Task: estimate the r²SCAN+rVV10 on rev-vdW-DF2 geometries result for an ordered monolayer of the thiol C12H23F3S (R-SH → RS* + H*, R = 12,12,12-trifluorododecyl, H* on a surface anion) on adsorbate-free monoclinic HfO₂(001) surface (remark: not checked against measurements; a small difference, which magnifies errors; at one density or more, includes a rearrangement of the surface).
Answer: reaction energy per additional molecule as coverage goes from 2.53 to 3.79 nm⁻² (negative if favourable) -2.7 eV

Task: estimate the DD-RSH-CAM result for Ce-site Mg (Mg_Ce) in fluorite ceric oxide (remark: this charge state isn't settled).
Answer: shortest Mg–O bond length, q = +4 1.99 Å, distance of the Mg atom from the lattice site, charge +4 0.65 Å, shortest Mg–O bond length, q = +2 2.05 Å, distance of the Mg atom from the lattice site, charge +2 0.69 Å, shortest Mg–O bond length, q = +1 2.02 Å and distance of the Mg atom from the lattice site, charge +1 0.67 Å

Q: What does harmonic transition-state theory on RPBE//rev-vdW-DF2 give for decomposition of adsorbed Mo(C₂H₄)I₃ to adsorbed MoI₃ and adsorbed C₂H₄ on the Mo(110) surface (remark: the barrier may be far too high, as the path may not begin at the reactant's lowest pose; only an estimate, as no saddle converged)?
A: The base-10 logarithm of the forward reaction rate constant in s⁻¹ at 200 °C is 7.8, the base-10 logarithm of the forward reaction rate constant in s⁻¹ at 300 °C is 8.8 and the base-10 logarithm of the forward reaction rate constant in s⁻¹ at 400 °C is 9.5.

Task: estimate the ωB97M-V//ωB97X-D3(BJ) result for gaseous WOCl (name: chlorooxotungsten) (remark: a ground state's spin is unsure).
Answer: tungsten 6s content of the orbital containing the added electron in the relaxed negative ion 66 %, tungsten 5d content of the orbital containing the added electron in the relaxed negative ion 26 % and rms radius of the added electron's orbital at the anion equilibrium geometry 2.0 Å

Task: estimate the CCSD(T)//ωB97X-D3(BJ) result for the gas-phase dissociative electron attachment e⁻ + tBu → Me2C=CH2 + H⁻ (parent molecule: tert-butyl radical) (remark: not checked against measurements).
Answer: thermodynamic threshold (T = 0 K) 0.76 eV

Task: estimate the PBE0-D3(BJ)/SMD//B3LYP-D4 with 12 explicit outer waters result for the aqueous equilibrium [Ce(C5H7O2)(H2O)6]²⁺ ⇌ [Ce(C5H7O2)(OH)(H2O)5]⁺ + H⁺ (ligand, in any protonation state: acetylacetonate) (remark: the same calculation in ωB97M-V/SMD missed its lab check; the method's mean absolute error on like measurements is 2.2 log units).
Answer: acidity constant pK_a at 25 °C 6.5

Task: estimate the rev-vdW-DF2//r²SCAN+rVV10 result for the removal of one surface atom as GeH(g) on Ge(111) with every top Ge atom bearing a single H (1.25 nm² surface cell) (remark: not checked against measurements; an upper bound).
Answer: energy cost of removal at the easiest site found, with any ligands abstracted from the surface 4.74 eV

Q: What does CCSD(T)//ωB97X-D3(BJ) give for the gas-phase ion-pair formation e⁻ + Te(OH)(OMe) → Te(OH)⁻ + OCH3⁺ (rearranged) + e⁻ (remark: not checked against measurements)?
A: The thermodynamic threshold (T = 0 K) is 7.78 eV.